Simulation summary

r²SCAN+rVV10 run on cubic SnGe7 in P-43m, no. 215, (310) surface finished: specific surface energy = 1.19 J/m²
r²SCAN run on GdMgAu in P-62m, (11-20) surface finished: specific surface energy = 1.04 J/m²
r²SCAN run on cubic Li2AuGa in F-43m, no. 216, (331) surface finished: specific surface energy = 0.86 J/m²
GGA-PBEsol run on cubic HoIn in Pm-3m, no. 221, (110) surface finished: specific surface energy = 1.04 J/m²
GGA-PBEsol run on η2-CuAl in C2/m, no. 12, (20-1) surface finished: specific surface energy = 1.57 J/m²
r²SCAN run on Fe13Ge3 in Pm-3m, (211) surface finished: specific surface energy = 2.08 J/m²
r²SCAN+rVV10 run on rhombohedral Y2Rh3Al in R-3m, no. 166, (10-14) surface finished: specific surface energy = 2.01 J/m²
r²SCAN run on monoclinic PdV47N24 in Cm, no. 8, (010) surface finished: specific surface energy = 2.89 J/m²
r²SCAN run on monoclinic Ca11Al14O32 in C2, no. 5, (100) surface (remark: perhaps lowered by a distortion) finished: specific surface energy = 1.69 J/m²
r²SCAN run on hexagonal BaAg3Cd2 in P6/mmm, no. 191, (21-32) surface finished: specific surface energy = 0.70 J/m²
r²SCAN run on orthorhombic Cu9Ag in Pmmm, no. 47, (110) surface finished: specific surface energy = 1.42 J/m²
GGA-PBEsol run on Zr4GaC3 in P63/mmc, (0001) surface finished: specific surface energy = 1.98 J/m²
r²SCAN run on rhombohedral Ba3La4O9 in R3, no. 146, (01-12) surface (remark: perhaps lowered by a distortion) finished: specific surface energy = 0.72 J/m²
r²SCAN+rVV10 run on monoclinic As4Se4 in P2_1/c, no. 14, (110) surface finished: specific surface energy = 0.20 J/m²
r²SCAN+rVV10 run on orthorhombic RbBiCdTe3 in Cmcm, no. 63, (001) surface finished: specific surface energy = 0.37 J/m²
r²SCAN run on α-Cs2MoO4 in Pnma, (101) surface finished: specific surface energy = 0.22 J/m²